Computed values

formula	symmetry	case	theory	remark	computed smallest direct gap [eV]	experimental value
rutile-type CoF2	-	ε_biax = -4.5% in the (001) plane	HSEsol	doubtful: the step to a band edge, which was taken from another method's bands, may not hold here	4.712	-
ZnAg2GeS4	I-4, #82	ε_biax = -1.5% in the (001) plane	HSE06@PBE	-	2.100	unstrained ZnAg2GeS4 (tetragonal, I-42m): band gap 2.5 eV